With r²SCAN, we obtain for Sb on Si's site next to interstitial F in zinc-blende SiGe [F-43m] (an ordered alloy, charge 0, Cs symmetry) (remark: the defect has a further local mode, which wasn't calculated) a d(F–Si) at the defect (64-atom host supercell, 1 k-point) of 1.813 Å and a net μ_spin of 0 Bohr magnetons.

With r²SCAN+rVV10, we obtain for a surface F atom (bonded to Si, and to Hf of the adsorbate; 0.1 Å above the adsorbate-free surface's top heavy atom) beside intact adsorbed Hf(MeCp)2Me(OMe) on amorphous SiO₂ with a surface fluorine density of 4.1 nm⁻² (at a coverage of 0.69/nm²) (remark: one small patch, and a learned potential made the glass; the surface is metastable, as it has a lower form; partly dissociated, with a bond stretched by over 18%) a fluorine–silicon bond length of 1.77 Å and a substrate–adsorbate bond distance d(F–Hf) of 2.20 Å.

With r²SCAN+rVV10, we obtain for a surface F atom (bonded to Si, and to Al of the adsorbate; 0.1 Å above the adsorbate-free surface's top heavy atom) beside intact adsorbed AlCl3 on Si(100)-(2×1):F with F–Si–Si–F dimers (at a coverage of 0.85/nm²) (remark: at best metastable, as a reacted form is lower) a fluorine–silicon bond length of 1.72 Å and a substrate–adsorbate bond distance d(F–Al) of 1.87 Å.